{"formula": "Ru2Ta6Ti", "sg": "No. 12", "xc": "r2SCAN", "ρλ along the worst axis [×10⁻¹⁶ Ω m²]": 15.4}
{"formula": "Al9Au2Ca3", "sg": "No. 71", "xc": "r2SCAN", "ρλ along the worst axis [×10⁻¹⁶ Ω m²]": 25.8}
{"formula": "Rh2La7Ge2", "sg": "No. 44", "xc": "r2SCAN", "ρλ along the worst axis [×10⁻¹⁶ Ω m²]": 56.0, "transport spin polarisation [%]": 30}
{"formula": "Mg4Pd5Ga", "sg": "P4/mmm", "xc": "r2SCAN", "ρλ along the worst axis [×10⁻¹⁶ Ω m²]": 11.7}